Calculated properties

Crystal & Space group & Functional & Result \\
\hline
Fe2RuGa & P4/mmm & r²SCAN & Fe-3d N(E_F) per eV per Fe atom 0.37; Ru-4d N(E_F) per eV per Ru atom 0.77; Ga-4s N(E_F) per eV per Ga atom 0.053; Ga-4p N(E_F) per eV per Ga atom 0.15 \\
RhPtSn & P63/mmc & r²SCAN & Rh-4d N(E_F) per eV per Rh atom 0.46; Pt-5d N(E_F) per eV per Pt atom 0.26; Sn-5s N(E_F) per eV per Sn atom 0.021; Sn-5p N(E_F) per eV per Sn atom 0.17 \\
NbWMoMn & F-43m, no. 216 & r²SCAN & Nb-4d N(E_F) per eV per Nb atom 0.24; W-5d N(E_F) per eV per W atom 0.18; Mo-4d N(E_F) per eV per Mo atom 0.28; Mn-3d N(E_F) per eV per Mn atom 0.30 \\
TiPdZn2 & F-43m, no. 216 & r²SCAN & Ti-3d N(E_F) per eV per Ti atom 1.35; Pd-4d N(E_F) per eV per Pd atom 0.14; Zn-3d N(E_F) per eV per Zn atom 0.014 \\
K2LiMnCl6 & P-3m1, no. 164 & r2SCAN+U+rVV10 & Mn-3d N(E_F) per eV per Mn atom 0.75; Cl-3p N(E_F) per eV per Cl atom 0.27 \\
Zr2NiN & Cmcm, no. 63 & r²SCAN & Zr-4d N(E_F) per eV per Zr atom 0.61; Ni-3d N(E_F) per eV per Ni atom 0.37; N-2p N(E_F) per eV per N atom 0.10 \\
Hf3Nb2Ge3 & P63/mcm, no. 193 & r²SCAN & Hf-5d N(E_F) per eV per Hf atom 0.69; Nb-4d N(E_F) per eV per Nb atom 0.88; Ge-4s N(E_F) per eV per Ge atom 0.014; Ge-4p N(E_F) per eV per Ge atom 0.065 \\
YMg3Pd12 & P4/mmm, no. 123 & r²SCAN & Y-4d N(E_F) per eV per Y atom 0.46; Pd-4d N(E_F) per eV per Pd atom 0.83 \\